Calculated properties

| Formula | Symmetry | System | Method | Remark | Result |
|---|---|---|---|---|---|
| Pca2₁ HfO2 with Sr on 6.25% and Nb on 12.5% of the cation sites | - | no applied stress, one SQS realization with cell contents Hf26Nb4Sr2O64 | DFT (LDA) | not checked against measurements | unit-cell edge length a 5.192 angstrom; b-axis lattice constant 4.992 angstrom; unit-cell edge c 5.042 angstrom |
| amorphous Ga-Zn oxide (Ga:Zn = 1:5) | - | Ga atom (bonded to 4 O; 2.49 Å from the defect) at an O vacancy holding two H (charge +2; as one H on metal and a hydroxyl; the missing O was bonded to 4 Zn; nearest metals Zn at 1.9 Å, Zn at 2.0 Å, Zn at 2.4 Å, Zn at 2.7 Å and Zn at 3.5 Å) | LAK on r2SCAN geometries | such values missed their lab check; a learned potential made the glass; the sign means little, as η is near 1 | nuclear quadrupole coupling constant C_Q of ⁷¹Ga 14.6 MHz |
| V_O defect in the interface region of a-ZrO2 on a-SiO2 | - | interface 2, depth 2.0 Å into a-ZrO2, 3 zirconium neighbors | TASK | one site in one model; the glass itself may hold the carrier; a lower structure may be missing; the same calculation in HSE06 missed its lab check | (+2/0) charge transition level above the a-ZrO2 VBM 4.33 eV |
| Si2H6(ads) → SiH3SiH2(ads) + H(ads) over Cp-precovered (1.9 per nm²) Ni/Si-terminated NiSi(111) | - | slab area 1.54 × 10⁻¹⁴ cm² per cell | harmonic transition-state theory on r2SCAN+rVV10//rev-vdW-DF2 | the same calculation in rev-vdW-DF2 missed its lab check on clean surfaces' barriers; getting through the layer probably has a higher barrier | base-10 logarithm of the forward reaction rate constant in s⁻¹ at 200 °C 11.8; base-10 logarithm of the forward reaction rate constant in s⁻¹ at 300 °C 11.7; base-10 logarithm of the forward reaction rate constant in s⁻¹ at 400 °C 11.6; log10 of the reverse reaction rate per site in s⁻¹ at unit coverages and 300 °C 0.0; log10 of the reactive sticking coefficient at 300 °C, neglecting site blocking by the layer -0.1 |
| argutite (germanium dioxide) | - | Mo in an interstitial position | DD-RSH-CAM | this charge state isn't settled | Mo–O nearest-neighbour bond length for charge +6 1.75 angstrom; Mo–O nearest-neighbour bond length for charge +5 1.73 angstrom; Mo–O nearest-neighbour bond length for charge +4 1.82 angstrom; Mo–O nearest-neighbour bond length for charge +2 1.93 angstrom |
| SiClF3(ads) → SiClF2(ads) + F(ads) on CoSi2(110) with mixed Co/Si termination | - | - | RPBE//rev-vdW-DF2 | not checked against measurements | energy change of the surface reaction, each species adsorbed on its own -0.16 eV |
| MoN | Pnma | Os on Mo's site | RPBE on r2SCAN geometries | not checked against measurements; the perfect host can distort, which makes this less sure | Os impurity formation energy, referenced to bulk Os and bulk Mo 2.54 eV |
| isolated slab with 6 metal-atom layers built from bulk P42/nmc Hf0.5Zr0.5O2 in the (101) orientation | - | (hkl) relative to a 3.6 Å × 3.6 Å × 5.2 Å cell, planes alternately Hf and Zr, adsorbate-free, 1 Ba on Hf sites with 1 V_O per 45 Å² cell, dopants one cation layer below the surface | r2SCAN+rVV10 | this method missed its lab check; the doped film is only metastable; includes the doped film's leaving its phase with the dopants in the middle | Ba segregation energy, middle-of-film reference, negative if energetically favored -0.225 eV per Ba |
| NbSi2 | P6222 | Al on Nb's site, rich limits set by the pure elements or spontaneous vacancies, ignoring other compounds | PBEsol on r2SCAN geometries | not checked against measurements | defect formation energy of dissolved Al, Nb-rich chemical potentials, bulk Al reference 3.10 eV; defect formation energy of dissolved Al, Si-rich chemical potentials, bulk Al reference 1.12 eV |
| the gas-phase dissociation Pt(CO)3(PMe3) → Pt(CO)3 + PMe3 | - | - | r2SCAN-D4//ωB97X-D3(BJ) | not checked against measurements | BDE at 0 K 1.36 eV |
| Co(CO)3(NO) adsorbed on the mixed cobalt/silicon-terminated (100) face of CoSi already covered with 4.3 iodine atoms per square nanometer | - | slab area 1.17 × 10⁻¹⁴ cm² per cell | optB88-vdW//rev-vdW-DF2 | the same calculation in rev-vdW-DF2 missed its lab check on clean surfaces; the surface itself rearranges; an adsorbed state may be short-lived; a pose with a barely broken bond is lower; it may split as it lands | ΔE_ads relative to the clean surface (positive = weaker adsorption) 0.10 eV |
| gaseous Cr(CO)4(CNMe) | - | name: tetracarbonyl(methyl isocyanide)chromium | binary-encounter-Bethe (BEB) theory on G0W0 levels//ωB97X-D3(BJ) | not checked against measurements | peak total electron-impact ionisation cross-section 24.0 Å²; electron energy at the ionization cross section maximum 88 eV |
| Mo(NH3)Cp2 adsorbed on Mo/N-terminated β-Mo2N(001) | - | - | rev-vdW-DF2 | this method missed its lab check; an adsorbate's ring lies on the surface, and has nearly left its metal | energy of formation from Mo(s), CH4(g), NH3(g) and H2(g) 8.38 eV |
| Si(001)/SiO2 system | - | Si dangling bond (backed by three Si, a model of the Pb1 centre) near the interface, 0.6 Å into the Si from interface 2, total charge 0, reaction: Si-H + H2S → Si-SH + H2 | HISS | one path at one site in one model; not checked against measurements | back-reaction barrier, Eb,rev 2.12 eV |
| bare InP(110) | - | surface In atom (bonded to 3 P, and to O of the adsorbate; 0.2 Å below the adsorbate-free surface's top heavy atom) beside the adsorbed product of the step H2O → OH* + H* (H2O dissociates at a bond to H), coverage 0.68 per nm² | HSE06 ΔSCF on r2SCAN+rVV10 geometries | its lab check passed, but had no case like this; the product may have lower forms | ΔEB(In 3d5/2) relative to the substrate line -0.33 eV |
| single Ag interstitial in amorphous sp² BN | - | q = +1 e, averaged over the simulation cells | DD-PBE0 on r2SCAN geometries | not checked against measurements; the glass is a bond-switching model | migration barrier over 10 Å from the lowest-energy site 1.59 eV |